the Ba3Sc2WO9(10-11) surface [P-3m1, No. 164] (top layer half a plane of BaO, then ScO2) was studied in r2SCAN, where its outward displacement of the outermost Ba atoms relative to the slab centre equals 0.01 Å and its outward displacement of the outermost O atoms relative to the slab centre equals 0.63 Å.

Within r2SCAN, the yttrium dodecaboride(110) surface [Fm-3m, No. 225] (top layer half a plane of YB2, then 5 B) is found to have an outward displacement of the outermost Y atoms relative to the slab centre of -0.09 Å and an outward displacement of the outermost B atoms relative to the slab centre of -0.06 Å.